{"formula": "Cu self-adatom at a close-packed step on Cu(100), Mn impurities filling alternate edge positions", "xc": "DFT-PBEsol", "remark": "the same calculation in r2SCAN+rVV10 missed its lab check on metal adatoms; the added element's arrangement is assumed", "adsorption energy at the step's foot, from the free atom (negative if bound) [eV]": -3.873}